Calculated properties

crystal & system & theory & remark & net Mo growth per cycle (300 °C) [atoms/nm²] \\
\hline
thermal ALD cycle Mo(C$_6$H$_6$)$_2$/purge/O$_2$/purge/H$_2$/purge for Mo growth on Mo(110) & doses: 10 Pa for 2 s then 100 Pa for 10 s then 100 Pa for 10 s, with 5 s purges & a mean-field microkinetic model on optB88-vdW//rev-vdW-DF2 (worse than guessing on published processes) & this model missed its lab check; the model has no sink for the precursor's carbon, so any that stays limits growth; saturation is unsure, as dense layers rebuild the surface; no growth of Mo, with solid MoO2 favoured; that may be false, as this functional puts deposition too far uphill; the precursor alone deposits more if its residues can form a compound; the lack of growth may be false, as a ligand can't leave in the model & 0.00 \\